Calculated properties

| Formula | System | Functional | Remark | Result |
|---|---|---|---|---|
| hydroxylated wurtzite ZnO(0001), OH_br density = 5.6 nm⁻² (br = bridging) | reaction O-H* + SiH(NMe2)3 → O-SiH(NMe2)2* + HNMe2 (first ligand exchange), 1.08 nm² surface cell | RPBE//r²SCAN+rVV10 | r2SCAN+rVV10 missed its lab check on barriers; a higher saddle may lie on the way; the polar slab has an unscreened field | ETS − E(separated reactants) 1.26 eV; Ea,rev (largest minimum-to-saddle rise) 0.76 eV |
| GeSe2 glass | reaction Ge-Se + HF → Ge-F + H-Se of one molecule with one Ge-Se bond, lowest of all such bonds tested | PBE0-D3(BJ) on r²SCAN+rVV10 geometries | barely checked against measurements; a learned potential made the glass; probably about 0.2 eV too low, to judge by coupled cluster on molecules | transition-state energy relative to the gas-phase molecule and pristine glass 0.43 eV |
| MgAl2O4 glass | reaction Al-O + HF → Al-F + H-O of one molecule with one Al-O bond, attack on Al with 5 O ligands, at one bond of length 1.84 Å selected for a low TS, leaving O attached to 2 Al and 1 Mg at 94° and 141° relative to the bond | rev-vdW-DF2 on r²SCAN+rVV10 geometries | barely checked against measurements; a learned potential made the glass; probably about 0.2 eV too low, to judge by coupled cluster on molecules; the search is unsure in glasses with a metal; the attacked bond doesn't fully break | transition-state energy relative to the gas-phase molecule and pristine glass -0.16 eV; ETS − E(lowest state of the molecule beside the bond) 0.29 eV |
| organosilicate glass (SiCOH) with one methyl group to each Si (modelled as Si22C22O33H66) | reaction Si-CH3 + HBr → Si-Br + CH4 of one molecule with one Si-CH3 bond, at one 1.85 Å bond picked for a low transition state, with the attacked Si bonded to 2 O and 2 C, and the leaving C to 3 H and 1 Si at angles of 111°, 111° and 113° to the bond | rev-vdW-DF2 on r²SCAN+rVV10 geometries | barely checked against measurements; the glass is a bond-switching model; probably about 0.2 eV too low, to judge by coupled cluster on molecules | transition-state energy relative to the gas-phase molecule and pristine glass 1.00 eV; ETS − E(lowest state of the molecule beside the bond) 1.31 eV |
| amorphous Si4O5N2 | reaction Si-O + H2 → Si-H + H-O of one molecule with one Si-O bond, at one 1.62 Å bond picked as typical, with the attacked Si bonded to 3 O and 1 N, and the leaving O to 2 Si at an angle of 124° to the bond | PBE0-D3(BJ) on r²SCAN+rVV10 geometries | barely checked against measurements; a learned potential made the glass; probably about 0.2 eV too low, to judge by coupled cluster on molecules; the attacked bond doesn't fully break | transition-state energy relative to the gas-phase molecule and pristine glass 2.50 eV; ETS − E(lowest state of the molecule beside the bond) 2.59 eV |
| Zr2Al2O7 glass | reaction Zr-O + HBr → Zr-Br + H-O of one molecule with one Zr-O bond, at a representative 2.19 Å Zr–O bond, with the attacked Zr coordinated by 7 O, and the leaving O by 1 Al and 3 Zr at 101°, 105° and 114° to that bond | rev-vdW-DF2 on r²SCAN+rVV10 geometries | barely checked against measurements; a learned potential made the glass; other bonds change too; probably about 0.2 eV too low, to judge by coupled cluster on molecules; the search is unsure in glasses with a metal; the highest of 2 saddles; the attacked bond doesn't fully break | transition-state energy relative to the gas-phase molecule and pristine glass 4.36 eV; ETS − E(lowest state of the molecule beside the bond) 0.23 eV |
| α-cristobalite SiO2(101) with 4.9 single silanols per nm² | etch step (*O)SiF(CH3)2 + HF(g) + NH3(g) → *OH + NH3(g) + SiF2(CH3)2(g) (HF breaking the last Si-O back bond, with NH3 as the proton's relay), 1.63 nm² cell | r²SCAN+rVV10 | this method missed its lab check on barriers; a barrierless path may exist; a higher saddle may lie on the way | energy of the transition state with respect to the infinitely separated reactants -0.89 eV; reverse barrier height measured from the adsorbed product state 0.35 eV |
| θ-TaN(0001), with a full layer of NH in the places of the next N | reaction N-Ta(NtBu)(NEt2)2* + NH2 → N-Ta(NtBu)(NEt2)(NEtCHMe)* + NH3 (hydrogen abstraction by a radical; following N-H* + Ta(NtBu)(NEt2)3 → N-Ta(NtBu)(NEt2)2* + HNEt2; the grafted Ta is bonded to one N of the surface), 0.89 nm² surface cell | r²SCAN+rVV10 | not checked against measurements; a structure isn't fully relaxed; its electronic state is in doubt | ETS − E(separated reactants) -0.22 eV |
| Na2Si2O5 glass | reaction Na-O + NH3 → Na-NH2 + H-O of one molecule with one Na-O bond, at a representative 2.28 Å Na–O bond, with the attacked Na coordinated by 5 O, and the leaving O by 1 Si and 3 Na at 86°, 99° and 134° to that bond | rev-vdW-DF2 on r²SCAN+rVV10 geometries | barely checked against measurements; a learned potential made the glass; other bonds change too; probably about 0.2 eV too low, to judge by coupled cluster on molecules; the search is unsure in glasses with a metal; includes a lasting rearrangement of the glass | transition-state energy relative to the gas-phase molecule and pristine glass 1.90 eV |
| InGaZnO4 glass | reaction Ga-O + H2O → Ga-OH + H-O of one molecule with one Ga-O bond, at one typical 1.84 Å bond of the attacked GaO4 unit, leaving O shared by 2 Ga and 1 Zn, its other bonds at 115° and 122° to this one | r²SCAN on r²SCAN+rVV10 geometries | barely checked against measurements; a learned potential made the glass; other bonds change too; probably about 0.2 eV too low, to judge by coupled cluster on molecules; the search is unsure in glasses with a metal; the attacked bond doesn't fully break; a higher saddle may lie on the way | transition-state energy relative to the gas-phase molecule and pristine glass 1.77 eV |
| SrTiO3 glass | reaction Ti-O + NH3 → Ti-NH2 + H-O of one molecule with one Ti-O bond, at a representative 1.83 Å Ti–O bond, attacked Ti coordinated by 5 O, leaving O by 2 Ti and 2 Sr at 90°, 94° and 129° to the bond | r²SCAN on r²SCAN+rVV10 geometries | barely checked against measurements; a learned potential made the glass; other bonds change too; probably about 0.2 eV too low, to judge by coupled cluster on molecules; the search is unsure in glasses with a metal; the attacked bond doesn't fully break | transition-state energy relative to the gas-phase molecule and pristine glass 2.02 eV |
| clean InN(0001)-2×2 with In adatoms | reaction NH2N(CH3)2(g) → NH2* + N(CH3)2* (dissociative adsorption; NH2 goes to the In rest atom and N(CH3)2 to the In adatom) at an adatom and the nearest rest atom (bare In and bare In), 1.30 nm² cell | r²SCAN+rVV10 | this method missed its lab check on barriers; its electronic state is in doubt | ETS − E(separated reactants) -0.77 eV; barrier for the reverse reaction 2.08 eV |